Calculated properties

* (BF3)(PF3) (P212121), element: P: the Bethe-Salpeter equation for an X-ray absorption spectrum (on r2SCAN's bands) BSE absorption cross-section at the first P K-edge peak 1.24 Mb
* PF3 (Pnma): the Bethe-Salpeter equation for an X-ray absorption spectrum (on r2SCAN's bands) BSE absorption cross-section at the first P K-edge peak 1.27 Mb
* tetrafluorophosphorane (P2_12_12_1): the Bethe-Salpeter equation for an X-ray absorption spectrum (on r2SCAN's bands) BSE absorption cross-section at the first P K-edge peak 0.57 Mb
* copper(I) tetrathiophosphate (Pmn2_1): the Bethe-Salpeter equation for an X-ray absorption spectrum (on r2SCAN's bands) BSE absorption cross-section at the first P K-edge peak 0.96 Mb